compound; space group; system; theory; remark; highest stable charge [e]
rhombohedral ZnInGaO4; R3m, No. 160; indium-site barium; DD-RSH-CAM; "a lower state may be missing; the carriers may be the host's own; a charge may not be stable; a further charge may be stable; this method missed its lab check"; 1